We ran r²SCAN on intermetallic Co3IrAl3Ga in Pmmm and found that its mean bond length at the Ga site for 8-fold coordination is 2.484 angstrom.
We ran r²SCAN on intermetallic Co3IrAlGa3 in Pmmm and found that its mean bond length at the Ga site for 8-fold coordination is 2.513 angstrom.